Simulation summary

formula, space group, case, theory, defect formation enthalpy ΔHf [eV]
intermetallic CaYPd4Al2, P-6m2, "neutral calcium monovacancy, Ca-rich", DFT (r2SCAN), 3.28
hexagonal pentaniobium trisilicide, -, "neutral niobium monovacancy, Wyckoff position 4d (1/3, 2/3, 0), Nb-rich conditions", DFT (r2SCAN), 2.46